Calculated properties

With PET-OMAD-S (machine-learned potential), we obtain for RbBiTe2 (R-3m) a bulk modulus of 24 GPa.